Simulation summary

| crystal | space group | case | theory | remark | net spin on the atom (in its Voronoi cell) [electrons] |
|---|---|---|---|---|---|
| β-silicon nitride | - | complex of Hf on the Si site and a N vacancy, charge 0, spin 1/2, on the N site with 3 Si at a mean 1.73 Å, about Cs symmetry, nucleus: Hf with 4 N at 2.01 to 2.74 Å, part of the defect and with the most spin | DD-PBE0 on HSE06 geometries | - | 0.268 |
| diamond cubic silicon | Fd-3m, No. 227 | Bi–vacancy pair (E center), charge -1, spin 1, about C3v symmetry, nucleus: Si with 3 Si at 2.34 to 2.36 Å, with the most spin, mean of 3 alike | PBEsol on HSE06 geometries | - | 0.276 |
| monoclinic ZrO2 | P21/c | Ir on Zr's site, charge +1, spin 1, about C1 symmetry, nucleus: Ir with 6 O at 1.85 to 2.05 Å, part of the defect and with the most spin | PBEsol on HSE06 geometries | the ground state is unsure | 1.098 |
| ordered Hf<sub>0.5</sub>Zr<sub>0.5</sub>O<sub>2</sub> | Pc, No. 7 | complex of La on the Zr site and Y on the Hf site, polar orthorhombic phase, Hf and Zr in alternate (001) planes, charge -1, spin 1/2, about C1 symmetry, nucleus: Hf with 7 O at 2.01 to 2.34 Å, 2.06 Å from the atom with the most spin | r2SCAN on HSE06 geometries | this charge is never the stable one | -0.010 |